Calculated properties

compound	symmetry	system	theory	remark	result
Au12CuIn3	Amm2	V(Au) (q = 0) (site 5 of 7), 32-atom cell	DFT-PBEsol	-	DOS near EF (about ±0.4 eV) 0.326 states/eV per atom
SrAg2SnS3Se	P1	vanadium dopant on a Sn site, 1 in 4	PBE0-1/3	doubtful	calculated maximum gap around the Fermi energy 2.035 eV
Y2Pt3Cu(10-10) surface	P6_3/mmc	14.1 Å film	r2SCAN+SOC	doubtful: it includes the strain energy of another functional's geometry	surface energy γ 1.70 J/m²
Sr4SnO6	R-3c	Sb(Sn), 1 in 4	DFT-HSE06	doubtful: the cell isn't fully relaxed	calculated maximum gap around the Fermi energy 3.362 eV; calculated energy gap between occupied and unoccupied states 0.639 eV; net spin magnetisation per cell 1 μB; largest local magnetic moment (spin contribution) 0.196 μB
Ca2GaAl2(010) surface	C2/m	8.9 Å film	r2SCAN+SOC	doubtful: it includes the strain energy of another functional's geometry	surface energy γ 0.94 J/m²
BaSrCa6Se8	Imm2	-	PET-OMat-S (machine-learned potential)	-	atomic volume 28.7 Å³ per atom
Ta2AuAl(110) surface	P4mm	4.0 Å film	DFT-r2SCAN	-	mean NN distance 2.629 Å; geometric slab thickness excluding atomic radii 2.244 Å; shortest interatomic distance 2.599 Å
ZrNiCuAl(11-20) surface	P-6m2	4.1 Å film	optPBE-vdW	-	work function φ 4.43 eV
HgSb2Se2Cl2	C2/m	-	DFT-r2SCAN	-	formation energy -0.50 eV per atom
In5AlAs6	P-1	In(Al) (q = 0), 48-atom cell, from the pure elements	r2SCAN+rVV10	-	formation energy 0.09 eV
Ag2SnSbTe4	P2/m	Bi(Sb), 1 in 4	DFT-r2SCAN	-	ΔE_sub -0.27 eV
MgSnO2	Aem2	-	rVV10	-	calculated maximum gap around the Fermi energy 1.521 eV; calculated energy gap between occupied and unoccupied states 1.521 eV
Y3Cu2	Cmmm	-	DFT-PBEsol	-	atomic volume 23.1 Å³ per atom
ordered Hg0.4Zn0.6S(010) surface	Imm2	9.9 Å film	DFT-HSE06	-	surface energy γ 0.26 J/m²
thortveitite-type Sc2Ge2O7	-	Nb(Ge), 1 in 6	AM05	-	net spin magnetisation per cell 0.999 μB; largest local magnetic moment (spin contribution) 0.528 μB
Ba2SrCaS4	Cmmm	-	DFT-PBEsol	doubtful	hole effective mass (harmonic mean over directions) 0.513 m₀